Q: What does r2SCAN, from the optical spectrum give for Cu14ZnB22O33 (Cm) (wavelength: 633, thickness: 10)?
A: The ħω_p (Drude) is 3.50 eV.

Task: estimate the r2SCAN+rVV10 result for LaCoC2 (Amm2).
Answer: formation enthalpy -0.30 eV atom⁻¹

Task: estimate the DFT-HSE06 result for BaHgAsH (P3m1).
Answer: calculated minimum direct band gap 0.55 eV, density 7.40 g/cm^3 and formation energy with respect to competing phases 5 meV atom⁻¹

Q: What does linear response in PBEsol give for CaIr2SiP (I4mm)?
A: The total EPC strength is 0.25.

Task: estimate the r2SCAN with independent particles and HSE06's gap result for MgNiO3 (R-3) (gap: HSE06, wavelength: 589, thickness: 500).
Answer: ε_∞ (IPA) 6.60

Task: estimate the DFT-HSE06 result for GaAsO3 (P6_3mc).
Answer: calculated minimum direct band gap 5.14 eV

Task: estimate the DFT-r2SCAN result for LiGeON (Pnma).
Answer: magnetic moment 0.00 μ_B/atom

Task: estimate the r2SCAN+U+rVV10 result for 2H-BaNiO3.
Answer: formation enthalpy -1.89 eV atom⁻¹